Simulation summary

formula, symmetry, method, remark, magnetic moment per atom [Bohr magnetons per atom]
LaCl3, Cmcm, r2SCAN meta-GGA, -, 0.00
γ-Ca2SiO4, Pnma, r2SCAN meta-GGA, -, 0.00
Sn₂GeO₆, P2₁/c, r²SCAN+rVV10, -, 0.00
B1 TiC, -, GGA-PBEsol, -, 0.00
La₂Po₂O₇, Fd3̄m, r2SCAN meta-GGA, -, 0.00
K14Zn3As6O, R-3, r²SCAN+rVV10, -, 0.00
InGeAsO₆, P4₂nm, r²SCAN+rVV10, -, 0.00
Li₉Mg₆AlO₁₂, P2/m, r2SCAN meta-GGA, -, 0.00
Ra₃Ba₄O₂(O₂)₅, I4/mmm, HSE06 hybrid DFT, -, 0.00
RuSiAsP, Pnma, GGA-PBEsol, -, 0.00
Mg2HfS4, Cmmm, r²SCAN+rVV10, -, 0.00
MoO3, P213, r²SCAN+U, -, 0.00
PaV₂Si₂C, P4/mmm, r2SCAN meta-GGA, -, 0.00
AuGa6Br6Cl5, P1, r²SCAN+rVV10, -, 0.00
K₅SbSe₄, Cmc2₁, HSE06+D3, -, 0.00
Tl₄BeAl₄Si₂S₁₃, I4̄c2, r2SCAN meta-GGA, -, 0.00
CdAl, P6₃/mmc, r2SCAN meta-GGA, -, 0.00
TlAg₃Al₄O₁₂, Im3̄, r2SCAN meta-GGA, -, 0.00
Sc₆SeS₅, C2/m, r2SCAN meta-GGA, -, 0.00
Cd6GeTe8, Imm2, r²SCAN+rVV10, -, 0.00
CdSnI4, P-3m1, r²SCAN+rVV10, -, 0.00
MoRe₄C₃, P6̄m2, r2SCAN meta-GGA, -, 0.00
RbMo2O4F5, Imm2, HSE06+D3, -, 0.00
CsRbSrSnO₄, I4̄, HSE06 hybrid DFT, -, 0.00
Sr₂YTaO₆, Fm3̄m, r²SCANh, -, 0.00
Bi2ZnTiMoO9, Cm, r²SCAN+rVV10, -, 0.00
SnI₂, P3̄m1, r²SCAN+rVV10, -, 0.00
Cu2NiFeS4, P-42m, r2SCAN meta-GGA, -, 0.00
Mg₁₂Zn₃NbTe₁₆, I4̄2m, r²SCAN+rVV10, the magnetic order is undecided, 0.09
LaNi₄Si, Cmmm, GGA-PBEsol, -, 0.00
Zr30BeIn4CBi18, P-31m, r2SCAN meta-GGA, -, 0.00
inverse spinel MgAl₂O₄, P4₁22, r2SCAN meta-GGA, -, 0.00